DFT results

TaWCN (#160); SevenNet-0 (machine-learned potential); elastic constant C11: 260.2 GPa; elastic constant C12: 251.7 GPa; elastic constant C13: 138.1 GPa; elastic constant C33: 118.1 GPa; elastic constant C44: -1.83 GPa
TaNbGe (P3m1); PET-OMAD-S (machine-learned potential); elastic constant C11: 197.2 GPa; elastic constant C12: 122.5 GPa; elastic constant C13: 159.9 GPa; elastic constant C33: 227.1 GPa; elastic constant C44: 59.66 GPa
fcc Nb; LDA (remark: doubtful: the cell is unstable against strain in DFT); elastic constant C11: -27.97 GPa; elastic constant C12: 288.7 GPa; elastic constant C44: -75.85 GPa
Pt (Fm-3m); GFN1-xTB (tight binding); elastic constant C11: 198.7 GPa; elastic constant C12: 188.8 GPa; elastic constant C44: -15.31 GPa [observed: C11 = 347 GPa (fcc), C12 = 250.7 GPa (cubic, single crystal), C44 = 76.5 GPa (single crystal, 300 K)]
TiPdAgIn (F-43m); PET-MAD-S 1.6 (machine-learned potential); elastic constant C11: 116.4 GPa; elastic constant C12: 117.2 GPa; elastic constant C44: 78.09 GPa
Al2B2N3As (#156); PET-OMat-S (machine-learned potential); elastic constant C11: 193.9 GPa; elastic constant C12: 222.7 GPa; elastic constant C13: 80.89 GPa; elastic constant C33: 450.5 GPa; elastic constant C44: 74.78 GPa
InScO3 (P3m1); MACE-MPA-0 (machine-learned potential); elastic constant C11: 244.8 GPa; elastic constant C12: 139.2 GPa; elastic constant C13: 78.51 GPa; elastic constant C33: 167.1 GPa; elastic constant C44: 68.21 GPa
Sc2BN3 (#164); SevenNet-0 (machine-learned potential); elastic constant C11: 38.14 GPa; elastic constant C12: 568.6 GPa; elastic constant C13: 237.8 GPa; elastic constant C33: 549.6 GPa; elastic constant C44: 115.9 GPa